Calculated properties

CsZn4BiAs2 in P4/mmm; SCAN; calculated band gap E_g 0.00 eV
Cs2Al2P2S in C2/m; TM; cell volume per atom 27.0 Å³ per atom